Ti4N2O5 (I4cm, tetragonal) by DFT-PBEsol → conduction-band effective mass 1.00 m0
Cs2KHSe2O8 (C2/m) by r²SCAN+D3(BJ)-ATM → conduction-band effective mass 0.57 m0
AuCsSe2 (P4/mbm, tetragonal) by AK13 → conduction-band effective mass 0.88 m0
barium aluminum oxide (P6322, hexagonal), under uniaxial strain of +2.4% in the [0001] direction by DFT-r2SCAN → conduction-band effective mass 0.45 m0
AlScLu2O6 (C2/m, monoclinic), under uniaxial strain of -1.5% in the [010] direction by DFT-PBEsol → conduction-band effective mass 0.56 m0
Ba2LaTaO6 (R-3), -0.75% uniaxial strain along [1-100] by DFT-HSE06 (remark: doubtful) → conduction-band effective mass 0.72 m0
Au2MgSiSe4 (I-42m, tetragonal) by DFT-r2SCAN (remark: doubtful: the gap is so narrow that the bands may be inverted) → conduction-band effective mass 0.05 m0
BiSF (P63mc, hexagonal), in the unit cell of BiSeF by r²SCAN+D3(BJ) → conduction-band effective mass 0.49 m0